According to DFT (PBEsol), SrHfSi2O7 (Cmcm) has a formation energy of -3.09 eV/atom. According to DFT (r2SCAN), NaAgTe (P6_3/mmc) has a formation energy of -0.63 eV/atom. According to SevenNet-0 (machine-learned potential), Sr3AsP (Pmmn) has a formation energy of -1.05 eV/atom. At the hybrid DFT (HSE06) level, Si3CO8 (P1) (remark: doubtful: it includes the strain energy of another functional's geometry) shows a formation energy of -2.35 eV/atom. According to rMS-RPBEl, YAgS2 (P2/m) has a formation energy of -1.31 eV/atom. According to AM05, Hf3TaCN3 (Pm-3m) has a formation energy of -1.60 eV/atom. At the hybrid DFT (HSE06) level, SiSn (P-4m2) (remark: doubtful: it includes the strain energy of another functional's geometry) shows a formation energy of 0.17 eV/atom. At the hybrid DFT (HSE06) level, NaPtPO4 (I4/mcm) (remark: doubtful: it includes the strain energy of another functional's geometry) shows a formation energy of -1.74 eV/atom. According to DFT (PBEsol), Ir2AuZn3 (P4/mmm) has a formation energy of -0.18 eV/atom. At the hybrid DFT (HSE06) level, RbLiBr2 (R-3m) shows a formation energy of -1.74 eV/atom. According to hybrid DFT (HSE06), CuAlSeS (Cm) has a formation energy of -0.75 eV/atom. At the LAK level, Na2Li2Ca4SbAsP2 (Pm) (remark: doubtful: it includes the strain energy of another functional's geometry) shows a formation energy of -0.96 eV/atom. According to RPA@r2SCAN, Cu2IrMg (P4/mmm) has a formation energy of -0.11 eV/atom. According to DFT (PBEsol), LiCa2PO (P4/mmm) has a formation energy of -1.81 eV/atom. At the MS-PBEl level, Sc3AsS2 (Immm) shows a formation energy of -1.74 eV/atom. According to DFT (r2SCAN), NiZnAs (P4/nmm) has a formation energy of -0.25 eV/atom.